DFT results

At the PET-OMAD-S (machine-learned potential) level, CSi$_{6}$Sn (P$\bar{4}$2m, tetragonal) (remark: without LO-TO splitting) shows a highest phonon wavenumber at q = 0 (without LO–TO splitting) of 577 cm^-1.
According to r2SCAN, CoIrSi$_{4}$Ta$_{2}$Zr$_{2}$ (C222, orthorhombic) has a magnetization M of 0.20 μB per atom.